DFT results

r2SCAN run on Sr2Pt3PdSi4 in P-4m2, #115, neutral Si vacancy (site 1 of 3), 30-atom simulation cell finished: average outward breathing displacement of the defect's nearest neighbours = 0.101 Å, maximum host-atom displacement = 0.120 Å
r2SCAN run on Ni9Ga3BC2 in P-3m1, #164 finished: average volume per atom = 11 Å^3/atom
LAK run on Sr5TaSb3O15 in P3m1 (remark: doubtful: it includes the strain energy of another functional's geometry) finished: formation energy = -2.7 eV atom⁻¹
PET-OMat-S (machine-learned potential) run on PdNb2S6 in C2/m, #12, Te-on-S substitution (site 2 of 3), 1 in every 18 substituted (remark: doubtful: it includes the strain energy of another functional's geometry) finished: energy of substitution = 0.7 eV
AM05 run on Y3Sc5S8 in R-3m, #166, In-on-Sc substitution (site 1 of 3), 1 in every 10 substituted finished: density of states within about 0.4 eV of the Fermi energy = 0.474 states/eV per atom
r2SCAN run on La6As3TeSe2 in P-1, #2, S-on-Se substitution, 1 in every 6 substituted finished: density of states within about 0.4 eV of the Fermi energy = 0.408 states/eV per atom
HSE06 run on TaWCr2 in Fm-3m, #225, vanadium-on-Cr substitution, 1 in every 16 substituted (remark: doubtful: it includes the strain energy of another functional's geometry) finished: energy of substitution = -0.9 eV
PBEsol run on CoNi4Al5 in C2/m, #12 (remark: without LO-TO splitting) finished: maximum zone-center phonon frequency (no LO-TO splitting) = 364 cm^-1
PET-OMat-S (machine-learned potential) run on Hf10In3Sb3 in P-62m, #189, Sn-on-In substitution, 1 in every 6 substituted finished: energy of substitution = -0.6 eV
r2SCAN-L run on SnHgMg2S3Te in Imm2, #44 (remark: doubtful: it includes the strain energy of another functional's geometry) finished: formation energy = -0.8 eV atom⁻¹
r2SCAN+SOC run on HfNi4Al3 in P4/mmm, #123, neutral Hf vacancy, 32-atom supercell, referenced to the pure elements finished: E_form = 2.9 eV
vdW-DF3-opt1 run on Sc3CoAl3Sn2(10-10) surface in P-62m, #189, thickness t = 6.0 Å finished: electron work function = 4.1 eV
PBEsol run on In8GaSn6 in R-3, Cd substituting for In (13-fold site), 1 in 16 finished: density of states within about 0.4 eV of the Fermi energy = 0.482 states/eV per atom
HSE06+D3 run on PH4I in P4/nmm, #129 finished: computed Eg = 4.8 eV
r2SCAN+D3(BJ) run on SbSe2 in R-3m, sheet, 4 layers finished: density of states within about 0.2 eV of the Fermi energy = 0.627 states/eV per atom
MACE-MPA-0 (machine-learned potential) run on ordered YGa1.5Al1.5 in R-3m, #166 finished: frequency of the lowest Γ-point optical mode (negative values denote imaginary frequencies) = 45.82 cm^-1
optB86b-vdW run on Ni6AuZn5 in P2/m, #10 finished: density of states within about 0.4 eV of the Fermi energy = 0.441 states/eV per atom
r2SCAN run on ordered In0.75Ga0.25P0.25Sb0.75(010) surface in Cm, #8, thickness t = 11.1 Å finished: computed Eg = 0.9 eV
r2SCAN run on alpha-Zn3V2O8, Nb-on-Zn substitution (site 2 of 2), 1 in every 6 substituted finished: net magnetic moment of the simulation cell (spin only) = 3 μB, max. atomic spin moment ms = 0.598 μB
HSE06 run on MnPtCuAl(110) surface in F-43m, #216, thickness t = 10.6 Å finished: electron work function = 4.6 eV
r2SCAN run on Co2B in I4/mcm, Pd substituting for Co, 1 in 16 (remark: doubtful) finished: energy of substitution = 1.0 eV
HSE06 run on CaMgGe in P4/nmm, #129 finished: average volume per atom = 24 Å^3/atom
AM05 run on TaW2 in P21/m, #11 finished: density of states within about 0.4 eV of the Fermi energy = 0.473 states/eV per atom
v2-sregTM run on LiYbW2O8 in P2/c, #13, neutral W vacancy, 48-atom simulation cell finished: density of states within about 0.4 eV of the Fermi energy = 0.107 states/eV per atom